Simulation summary

transition state for the gas-phase ligand-exchange reaction WH2Br3 + AlH3 → WH3Br2 + AlH2Br, doublet path
functional: ωB97X-D3(BJ)
total spin population on the atoms of the first reactant: 0.98